Computed values

RPBE//r2SCAN+rVV10 run on a-SiO2 with 1.4 free OH/nm², ligand transfer O* + Htfac → O-H* + tfac* (tfac = trifluoroacetylacetonate), which hands tfac to a top Si atom (originally bonded to 4 O), surface area of 1.45 nm² per cell (remark: not checked against measurements; one patch of a glass that a learned potential made; the site is in a strained three-membered ring; the surface is metastable, as it has a lower form) finished: activation barrier (from the adsorbed state) = 1.00 eV, transition-state energy (relative to the separated reactants) = 1.18 eV, overall barrier (largest rise from any state to a later one) = 1.18 eV
RPBE run on an O vacancy near the interface of monoclinic HfO2(001) on amorphous SiO2, 2.2 Å into the amorphous SiO2 from interface 1, total charge 0, reaction: Si-Si + H2O → Si-OH + H-Si (remark: one path at one site in one model; a route with other bond changes is lower; an end point may not be fully relaxed; may include a change elsewhere in the stack; not checked against measurements) finished: energy of the transition state relative to the neutral site alone and H2O in the gas = 1.86 eV
transition-state theory on optB88-vdW//r2SCAN+rVV10 run on clean W(110), reaction nPrCOOH → C4H7O* + O* + H* (in which further bonds part too; nPrCOOH = butanoic acid), 1.13 nm² surface unit cell, gas-phase pressure of 10 Pa (remark: r2SCAN+rVV10 missed its lab check on sticking probabilities; other bonds change too; the adsorbed molecule has a nearly broken bond; with estimated vibrations) finished: log10 of the net rate per site in s⁻¹, ignoring competing reactions (150 °C) = 4.4, log10 of the net rate per site in s⁻¹, ignoring competing reactions (250 °C) = 4.4, log10 of the net rate per site in s⁻¹, ignoring competing reactions (350 °C) = 4.4, log10 of the net rate per site in s⁻¹, ignoring competing reactions (450 °C) = 4.3
r2SCAN+rVV10 run on Ti(NMe2)4 adsorbed on bare Co(0001), undissociated, 0.68 molecules/nm² finished: net Bader charge on the adsorbate = -0.13 e, work function change on adsorption = -1.49 eV, magnitude of the adsorbate's Hirshfeld spin moment = 0.36 μB
r2SCAN meta-GGA run on a-InGaZnO4, Ga atom (bonded to 4 O; 3.83 Å from the defect) at an O vacancy (charge +2; the missing O was bonded to 2 Ga and 1 Zn; nearest metals Ga at 2.3 Å, Zn at 2.6 Å, Ga at 3.0 Å, Ga at 3.4 Å and Zn at 3.4 Å) (remark: not checked against measurements; a learned potential made the glass; without the cell's charged background, about 0.2 eV higher per unit of positive charge; with the core hole its sign may differ) finished: initial-state Ga 1s binding-energy shift (relative to its element's mean in the defect-free film) = 0.37 eV, initial-state Ga 1s binding-energy shift (relative to the same atom without the defect) = -0.03 eV
B2GP-PLYP-D3(BJ)//ωB97X-D3(BJ) run on gas-phase DEA reaction GaClBr + e⁻ → GaCl⁻ + Br (remark: not checked against measurements) finished: thermochemical threshold energy at 0 K = 1.34 eV
scalar-relativistic r2SCAN run on isolated Co⁰–Cd⁰ atom pair, lowest state identified, atoms colliding head-on, vs. initial relative kinetic energy (remark: not checked against measurements) finished: distance of closest approach (at 300 eV) = 0.836 Å, distance of closest approach (at 1000 eV) = 0.610 Å, distance of closest approach (at 3000 eV) = 0.4376 Å
optB88-vdW//rev-vdW-DF2 run on the reaction cyclo[C(CH3)CH2CH2CHCH]* → MeCpH* + H* on Rh(111), MeCpH: 1-methylcyclopentadiene (remark: not checked against measurements) finished: reaction energy (each species adsorbed separately) = -0.36 eV
B2GP-PLYP-D3(BJ)//ωB97X-D3(BJ) run on the gas-phase dissociative electron attachment e⁻ + SnCl2(OH)2 → SnCl(OH)2 + Cl⁻ (remark: not checked against measurements) finished: thermochemical threshold energy at 0 K = 0.09 eV
rev-vdW-DF2 run on adsorbed Al(C2H5)(CH3O) on Al-terminated Al3Ta(110) finished: net Bader charge on the adsorbate = -0.24 e, work function change on adsorption (one adsorbate per 1.4 nm²) = -0.39 eV, highest harmonic wavenumber of the adsorbate = 3022 cm-1
LDA on r2SCAN+rVV10 geometries run on free-standing HfO2 slab (parent phase: monoclinic P21/c, orientation: (111), cation layers: 5), adsorbate density 2 H2O/49 Å² on each face (remark: not checked against measurements; sensitive to the arrangement of H) finished: magnitude of the difference between its faces' vacuum levels = 0.00 eV
r2SCAN meta-GGA run on amorphous In-Ga-Zn oxide (In:Ga:Zn = 10:1:1), O atom (neighbours Zn at 2.02 Å (which has 5 O), In at 2.12 Å (5 O), In at 2.19 Å (6 O), In at 2.23 Å (6 O); 2.54 Å from the defect) at an O vacancy (charge 0; the missing O was bonded to 4 In; nearest metals In at 1.7 Å, In at 2.3 Å, In at 2.6 Å, In at 2.7 Å and Ga at 3.4 Å) (remark: not checked against measurements; a learned potential made the glass; it may ionize in a larger cell; with the core hole its sign may differ) finished: initial-state O 1s binding-energy shift (relative to its element's mean in the defect-free film) = 0.06 eV, initial-state O 1s binding-energy shift (relative to the same atom without the defect) = 0.45 eV
r2SCAN+rVV10 run on clean p(2×2)-reconstructed Si(100) surface with buckled dimers, etch step SF6(g) → 3 F (each on 1 Si) + SF3 (on 1 Si) (SF6 breaking its S-F bond), surface area of 1.18 nm² per cell (remark: not checked against measurements) finished: adsorption energy before reaction (negative if bound) = -0.26 eV, reaction energy (from the separated reactants to the product) = -8.37 eV
ωB97X-D3(BJ) run on gaseous B(CH2tBu)Cl2⁺, doublet, cation of: dichloro(neopentyl)borane finished: B-C distance (center to ligand) = 1.704 Å, B-Cl distance (center to ligand) = 1.702 Å, C-B-Cl angle = 116 degrees, Cl-B-Cl angle = 127 degrees
r2SCAN+rVV10 on rev-vdW-DF2 geometries run on one Sc atom on free-standing monolayer 1H-TaS2 with two S vacancies, one in each face and as close as they can be (remark: this method missed its lab check; noisy, as this method makes the sheet falsely magnetic) finished: binding energy (at its deepest site, against the free atom, positive if bound) = 6.06 eV, energy relative to the free atom (at the transition state for passing through) = -3.20 eV, energy relative to an adatom on the pristine sheet (at its deepest site) = 0.20 eV, energy relative to an adatom on the pristine sheet (at the transition state for passing through) = 3.07 eV
DFT (PBEsol) run on O at the Σ7 (321)[-111] symmetric tilt grain boundary in bcc Mo, 1.08 solute atoms per nm² (remark: the same calculation in r2SCAN missed its lab check) finished: segregation energy from its most stable site in bulk Mo (negative if bound) (most stable site) = -2.36 eV
r2SCAN+rVV10 run on SnEt4 adsorbed on hydroxylated α-Al2O3(0001), with 15.3 bridging OH per nm², coverage 0.73 per nm², intact finished: deformation energy of the surface = 0.01 eV, deformation energy of the adsorbate = 0.07 eV, interaction energy of the deformed adsorbate and surface = -0.85 eV, nonlocal dispersion term of the adsorption energy = -0.52 eV
r2SCAN+rVV10 run on initially clean TiN(100) after adsorption of 2.8 F atoms per nm², surface area of 0.71 nm² per cell (remark: from a provisional projection) finished: mean F-Ti ICOHP (added F bonded to 1 Ti) = -5.97 eV, mean F-Ti bond order ICOBI (added F bonded to 1 Ti) = 0.84
rev-vdW-DF2 on r2SCAN+rVV10 geometries run on amorphous SiBCN with 8 at.% H (Si28B24N54C8H10 model), reaction B-N + NH3 → B-NH2 + H-N of one molecule with one B-N bond, single representative site, bond length 1.58 Å, nearest neighbors 3 N for the attacked B and 3 B and 1 Si for the leaving N, whose other bonds lie at 103°, 106° and 136° to the breaking bond (remark: not checked against measurements; the glass is a bond-switching model; other bonds change too; this glass's gap and easiest reactions may be those of defects) finished: energy of the molecule beside the bond before it reacts (relative to the free gas and the empty glass) = -0.24 eV
ωB97M-V//r2SCAN+rVV10 run on HfCl4 adsorption complex on an isolated two-dimensional WSe2 single layer, undissociated, 0.66 molecules/nm² (remark: not checked against measurements) finished: adsorption energy (negative if bound) = -0.56 eV
r2SCAN meta-GGA run on Al7ScN8 (Cm, monoclinic), interstitial phosphorus atom, ordered phase of the alloy (remark: the guest may have taken a host atom's site; this charge state isn't settled) finished: Bader charge of the P atom (defect charge +5) = 3.44 e, Bader charge of the P atom (defect charge -3) = -2.36 e
ωB97M-V//ωB97X-D3(BJ) run on gaseous InMe2(SiH3), name: dimethyl(silyl)indium (remark: not checked against measurements) finished: vertical ionization energy = 8.86 eV, adiabatic ionization energy = 7.98 eV, vertical electron affinity = 0.10 eV, adiabatic electron affinity = 0.63 eV, anion vertical detachment energy = 1.33 eV
a collision-limit estimate on ωB97M-V//PBE0-D3(BJ) run on gas-phase reaction BiMe2Br → BiMe2 + Br (remark: not checked against measurements) finished: log10 of an upper bound on the high-pressure rate constant in s⁻¹ (200 °C) = -13.4, log10 of an upper bound on the high-pressure rate constant in s⁻¹ (300 °C) = -8.3, log10 of an upper bound on the high-pressure rate constant in s⁻¹ (400 °C) = -4.6
rev-vdW-DF2 run on surface reaction CH3CCHC_ads → CH2CCHC_ads + H_ads on NiSi(111), Ni/Si termination (remark: not checked against measurements) finished: reaction energy (each species adsorbed separately) = 0.15 eV